Simulation summary

## (110) BPd<sub>2</sub> surface [Pnnm], 6.9 Å thin film
hybrid DFT (HSE06) results
theoretical electronic band gap: 0.00 eV

## Zr6C5 [C2/m]
optB88-vdW results
density of states N(E) averaged over approximately E<sub>F</sub> ± 0.4 eV: 0.293 states/eV per atom

## (110) full-Heusler AuBa<sub>2</sub>Sb surface, 11.5 Å thin film
PBEsol+D3 results
electron affinity: 2.70 eV

## (001) magnesium tetraboride surface [Pnma], 14.8 Å thin film
DFT-LDA results
remark: doubtful: it includes the strain energy of another functional's geometry
E<sub>surf</sub>: 2.46 J/m²

## Mo<sub>4</sub>V<sub>3</sub> [R-3], Hf-for-Mo substitution (Hf<sub>Mo</sub>) (next to 2 Mo and 6 V), substituted fraction x = 1/16
LDA (VWN) results
density of states N(E) averaged over approximately E<sub>F</sub> ± 0.4 eV: 0.836 states/eV per atom

## cubic perovskite BRh<sub>3</sub>Sc
DFT (r2SCAN) results
density of states N(E) averaged over approximately E<sub>F</sub> ± 0.4 eV: 0.507 states/eV per atom

## BaP<sub>2</sub>V<sub>2</sub> [I4/mmm]
PBEsol+DMFT results
largest lasting magnetic moment of any d shell in the paramagnetic regime: 0.448 Bohr magnetons
maximum instantaneous local moment of a d shell: 1.913 Bohr magnetons

## PtScZn [P-62m]
DFT (PBEsol) results
mean atomic volume: 16.9 Å³/atom

## (110) In<sub>4</sub>TaTi<sub>5</sub> surface [P4/mmm], 8.3 Å thin film
hybrid DFT (HSE06) results
density of states N(E) averaged over approximately E<sub>F</sub> ± 0.2 eV: 0.928 states/eV per atom

## CaZn2Bi2 [P-3m1], (10-11) surface, 10.4 Å film
vdW-DF3-opt1 results
ionisation energy: 4.06 eV

## (10-10) GaNiZr surface [P-62m], 17.7 Å thin film
r2SCAN+SOC results
remark: doubtful: it includes the strain energy of another functional's geometry
E<sub>surf</sub>: 2.28 J/m²

## C<sub>2</sub>TaV [C2/m]
r2SCAN+SOC results
remark: doubtful: it includes the strain energy of another functional's geometry
E<sub>form</sub>: -0.64 eV per atom